* Ta2MnAl3 (space group P63/mmc): DFT-r2SCAN density 9.05 g/cm³, energy above competing phases -27 meV/atom, cohesive energy 5.35 eV/atom, states at Fermi level 0.47 per eV per atom